Simulation summary

formula & symmetry & case & method & result \\
\hline
RhV & Cmmm, orthorhombic & (100) plane strained biaxially by +4.5% & r²SCAN & lattice constant a 5.522 Å; lattice constant b 6.993 Å; lattice constant c 2.913 Å; density 9.083 g/cm³; mean distance to the nearest neighbour 2.491 Å; shortest distance from V to its first shell of neighbours 2.323 Å \\
ZnAg2Sr & R-3m, rhombohedral & - & r²SCAN & lattice constant a 4.573 Å; lattice constant c 16.07 Å; density 6.311 g/cm³; mean distance to the nearest neighbour 2.822 Å \\
ordered In0.8Ga0.2As0.6Sb0.4 & R3m, rhombohedral & - & r²SCAN & lattice constant a 4.391 Å; lattice constant c 53.95 Å; density 5.516 g/cm³; mean distance to the nearest neighbour 2.654 Å; shortest distance from As to its first shell of neighbours 2.622 Å; longest distance from As to its first shell of neighbours 2.675 Å \\
calcium thiogallate & Cccm, orthorhombic & - & r²SCAN & lattice constant a 6.011 Å; lattice constant b 10.15 Å; lattice constant c 10.18 Å; density 3.291 g/cm³; mean distance to the nearest neighbour 2.376 Å; mean distance from S to its 2 nearest neighbours 2.291 Å \\
Al3CuFe2 & P4/mmm, tetragonal & [110] axis strained uniaxially by +1.5% & GGA-PBEsol & lattice constant a 2.921 Å; lattice constant c 8.416 Å; density 5.925 g/cm³; mean distance to the nearest neighbour 2.449 Å; shortest distance from Al to its first shell of neighbours 2.412 Å; longest distance from Al to its first shell of neighbours 3.046 Å \\
Al3CoTa2 & R-3m, rhombohedral & under 2.5 GPa & r²SCAN & lattice constant a 5.038 Å; lattice constant c 11.74 Å; density 9.686 g/cm³; mean distance to the nearest neighbour 2.581 Å; shortest distance from Ta to its first shell of neighbours 2.868 Å; longest distance from Ta to its first shell of neighbours 3.086 Å \\
PtSi2 & Fm-3m, cubic & - & r²SCAN & lattice constant a 5.764 Å; density 8.713 g/cm³; mean distance to the nearest neighbour 2.496 Å; mean distance from Pt to its 8 nearest neighbours 2.496 Å \\
AlPdPtMg & F-43m, cubic & - & r²SCAN & lattice constant a 6.186 Å; density 9.899 g/cm³; mean distance to the nearest neighbour 2.679 Å \\